formula & space group & case & theory & remark & result \\
\hline
AgAuGa2Se4 & I-4 & Cd substituting for Ag, 1 in 5 & DFT (PBEsol) & - & substitutional energy 0.02 eV \\
orthorhombic MnFe₄B₂P & #69 & substitutional Se on the P site, 1 in 4 & PET-OMat-S (machine-learned potential) & - & substitutional energy 2.13 eV \\
CaPb2Te3 & Immm & (010) surface, 12.8 Å film & r²SCAN+rVV10 & - & electron affinity (EA) 3.09 eV \\
tetragonal Nb₂Ni₉Cu & #123 & substitutional Au on the Cu site, 1 in 4 & rMS-RPBEl & doubtful: it includes the strain energy of another functional's geometry & substitutional energy 0.14 eV \\
trigonal Ti₆In₂O & #164 & (101̄0) facet, 10.2 Å film & DFT (PBEsol) & - & work function Φ 4.19 eV \\
tetragonal ordered Ba₀.₈Ca₀.₂F₂ & #87 & - & DFT (PBEsol) & - & computed bandgap 6.74 eV \\
monoclinic InHBr & #12 & (0 0 1) facet, 13.4 Å film & HSE06 hybrid DFT & - & electron affinity (EA) 2.63 eV \\
rhombohedral MgSc₄PdCu₂ & #166 & substitutional In on the Pd site, 1 in 4 & SevenNet-l3i5 (machine-learned potential) & - & substitutional energy 1.29 eV \\
tetragonal Sn₅CGe₄ & #82 & - & GFN1-xTB (tight binding) & - & atomic volume 24.1 A^3/atom \\
monoclinic Cd₂SnPbAs₂Sb₂ & #5 & - & revTPSS & - & DOS near EF (about ±0.4 eV) 0.145 states/eV per atom \\
monoclinic Sc₃Co₇Ga₂ & #12 & - & DFT (PBEsol) & - & a 8.498 Å; cell parameter along the b axis 4.906 Å; length of lattice vector c 8.092 Å \\
trigonal Mg₂CdHgSe₄ & #156 & - & HSE06 hybrid DFT & - & computed bandgap 1.38 eV \\
rhombohedral BaSrPtZn & #160 & neutral Sr antisite on the Pt site, 28-atom cell & BEEF-vdW & - & DOS near EF (about ±0.4 eV) 0.825 states/eV per atom \\
tetragonal CsKPdH₄ & #119 & substitutional Rb on the Cs site, 1 in 4 & MS1 & doubtful: it includes the strain energy of another functional's geometry & substitutional energy -0.11 eV \\
monoclinic SrOsO₃ & #12 & (0 0 1) facet, 4.1 Å film & DFT-LDA & doubtful: the gap is so narrow that the bands may be crossed or inverted & computed bandgap 0.09 eV \\
monoclinic Ca₅CoO₆ & #12 & neutral H interstitial, 36-atom cell & r2SCAN meta-GGA & - & maximum host-atom displacement 0.483 Å \\
trigonal K₂AgCoH₆ & #164 & - & PET-OMat-S (machine-learned potential) & - & single-crystal elastic constant C44 8.69 GPa; νH 0.260; polycrystalline longitudinal elastic wave velocity vl 4.112 km/s; vt (polycrystal) 2.342 km/s; ΘD (elastic) 317.9 K \\
trigonal Zr₃Co₈In & #156 & - & r2SCAN meta-GGA & - & a 4.890 Å; length of lattice vector c 8.080 Å \\
tetragonal Ti₂TaMn & #123 & (1 1 0) facet, 16.8 Å film & rev-vdW-DF2 & - & computed bandgap 0.00 eV \\
orthorhombic In₃Al₂N₂P₃ & #44 & (0 1 0) facet, 7.7 Å film & DFT (PBEsol) & - & computed minimum direct band gap 0.397 eV \\
monoclinic Ga₇P₃Sb₄ & #8 & neutral vacant Ga site (site 7 of 7), 42-atom cell & r2SCAN meta-GGA & - & mean radial displacement of the defect's first coordination shell (positive outward) -0.360 Å; maximum host-atom displacement 0.380 Å \\
tetragonal Sr₄Cu₄SOSe₂F₄ & #107 & - & AM05 & doubtful: it includes the strain energy of another functional's geometry & E_form -2.14 eV atom⁻¹ \\
rhombohedral Ca₂RuZn₃ & #166 & substitutional Eu on the Ca site, 1 in 8 & HSE06 hybrid DFT & - & DOS near EF (about ±0.4 eV) 0.416 states/eV per atom; spin polarisation near the Fermi level 2.99 %; net spin magnetisation per cell 7.293 Bohr magnetons; largest atomic spin magnetic moment 6.986 Bohr magnetons \\
tetragonal ScCoBN & #129 & - & r2SCAN meta-GGA & - & atomic volume 9.9 A^3/atom \\